Simulation summary

Co2IrPd in P4/mmm, no. 123
functional: DFT (r2SCAN)
intensity reflection coefficient at 450 nm: 63 %
intensity reflection coefficient at 550 nm: 68 %
intensity reflection coefficient at 633 nm: 68 %
intensity reflection coefficient at 650 nm: 69 %